Calculated properties

NiCuIn$_{2}$Bi$_{4}$ (P3m1, No. 156), keeping the AuCuIn$_{2}$Bi$_{4}$ lattice
functional: DFT (r2SCAN)
near-Fermi-level density of states (DOS, window half-width ≈ 0.2 eV): 0.627 states/eV per atom

SnNi$_{3}$ (I4/mmm, No. 139)
functional: optB88-vdW
near-Fermi-level density of states (DOS, window half-width ≈ 0.2 eV): 0.878 states/eV per atom

Ti$_{5}$Ni$_{3}$ (P4/mmm, No. 123)
functional: vdW-DF-cx
near-Fermi-level density of states (DOS, window half-width ≈ 0.2 eV): 1.070 states/eV per atom

MnAu4Mg3 (I4/mmm), +1.5% biaxial strain in the (001) plane
functional: DFT (PBEsol)
near-Fermi-level density of states (DOS, window half-width ≈ 0.2 eV): 0.350 states/eV per atom
spin polarization near the Fermi level: -16.12 %
highest spin magnetic moment among all atomic sites: 3.821 μ_B
E(ε) − E(0): 2.312 meV per atom
average in-plane normal stress (+ tensile, − compressive): 1.228 GPa

ordered CGe$_{0.5}$Si$_{0.5}$ (R3m, No. 160), -3% (0001) biaxial strain, out-of-plane dimension fixed
functional: r2SCAN+rVV10
near-Fermi-level density of states (DOS, window half-width ≈ 0.2 eV): 0.192 states/eV per atom
E(ε) − E(0): 30.98 meV per atom
average in-plane normal stress (+ tensile, − compressive): -14.64 GPa

Cu$_{3}$CoPtNi (P4mm, No. 99)
functional: DFT (PBEsol)
near-Fermi-level density of states (DOS, window half-width ≈ 0.2 eV): 1.040 states/eV per atom
spin polarization near the Fermi level: -58.32 %
highest spin magnetic moment among all atomic sites: 1.697 μ_B

InSn3 (I-42d)
functional: rVV10
remark: doubtful: the k-mesh, or the interpolation on it, may be too coarse
near-Fermi-level density of states (DOS, window half-width ≈ 0.2 eV): 0.508 states/eV per atom

Ta2VWN4 (P3m1), -1.2% biaxial strain in the (0001) plane
functional: DFT (r2SCAN)
near-Fermi-level density of states (DOS, window half-width ≈ 0.2 eV): 0.233 states/eV per atom
E(ε) − E(0): 7.400 meV per atom
average in-plane normal stress (+ tensile, − compressive): -9.640 GPa

Ta2Ge (I4/mcm)
functional: DFT (r2SCAN)
near-Fermi-level density of states (DOS, window half-width ≈ 0.2 eV): 0.559 states/eV per atom

Lu$_{4}$CuIn$_{3}$ (P4/mmm, No. 123), +2.4% (001) biaxial strain, out-of-plane dimension fixed
functional: DFT (PBEsol)
remark: doubtful
near-Fermi-level density of states (DOS, window half-width ≈ 0.2 eV): 0.695 states/eV per atom
E(ε) − E(0): 11.22 meV per atom

NbW$_{7}$ (P4/mmm, No. 123), ε = +3.6% along [110], all other strain components zero
functional: DFT-LDA
near-Fermi-level density of states (DOS, window half-width ≈ 0.2 eV): 0.399 states/eV per atom

cesium tetrafluoroargentate(III) (P4/mmm, No. 123), keeping the CsCuF$_{4}$ lattice
functional: SCAN
near-Fermi-level density of states (DOS, window half-width ≈ 0.2 eV): 0.195 states/eV per atom

iron selenide (P6$_{3}$/mmc, No. 194)
functional: DFT (PBEsol)
remark: not the ground state
near-Fermi-level density of states (DOS, window half-width ≈ 0.2 eV): 1.240 states/eV per atom
average v$_{F}$: 3.046 10⁵ m/s
spin polarization near the Fermi level: -50.39 %
highest spin magnetic moment among all atomic sites: 2.317 μ_B

Ca$_{3}$LaPd$_{4}$ (P4/mmm, No. 123)
functional: DFT (r2SCAN)
near-Fermi-level density of states (DOS, window half-width ≈ 0.2 eV): 0.329 states/eV per atom
Voigt–Reuss–Hill shear modulus: 24.31 GPa
Young's modulus (Voigt–Reuss–Hill average): 64.38 GPa
single-crystal elastic constant C11: 106.5 GPa
single-crystal elastic constant C12: 39.22 GPa
single-crystal elastic constant C13: 42.77 GPa

Al5PtCo2 (I4/mmm)
functional: DFT (PBEsol)
near-Fermi-level density of states (DOS, window half-width ≈ 0.2 eV): 0.509 states/eV per atom
Voigt–Reuss–Hill shear modulus: 58.95 GPa
Young's modulus (Voigt–Reuss–Hill average): 157.3 GPa
single-crystal elastic constant C11: 268.8 GPa
single-crystal elastic constant C12: 85.77 GPa
single-crystal elastic constant C13: 143.1 GPa

MoPt$_{4}$Ni$_{3}$ (I4/mmm, No. 139), at a pressure of 6 GPa
functional: DFT (PBEsol)
near-Fermi-level density of states (DOS, window half-width ≈ 0.2 eV): 1.312 states/eV per atom